Calculated properties

formula, symmetry, case, theory, result
Ga6Al9As2P10Sb3, C2, close pair, PET-OMat-S+D3(BJ) (machine-learned potential), pair association energy (negative favors association) 0.054 eV
Hg₂Cd₂MgS₅, I-4m2, -, r2SCAN+D4, harmonic mean of the directional hole effective masses 0.328 m₀